Compound & Symmetry & Case & Theory & Result \\
\hline
Sc$_{3}$RhSi$_{3}$ & Pnma, #62 & compare: mixture & RPBE & GGA-RPBE atomic volume 17.60 Å3/atom; E$_{form}$ (GGA-RPBE) -0.936 eV atom⁻¹; largest magnetic moment on any atom in GGA-RPBE 0.00 μ_B \\
YAgTe$_{2}$ & Cm, #8 & - & r2SCAN+rVV10 & atomic volume 30.6 Å3/atom \\